Formula	Space group	System	Method	Calculated band gap [eV]
La2SeF2Cl2	R-3m	+2.4% uniaxial strain along [1-100]	r²SCAN+D4	3.06